Simulation summary

RuIr₃Si₈ in C2/m by GGA-PBEsol → ρ_calc 8.237 g/cm³, mean nearest-neighbour distance 2.442 Å, length of lattice vector a 13.31 Å, lattice constant b 3.991 Å, lattice constant c 6.954 Å, cell angle beta (conventional cell) 99.92 degrees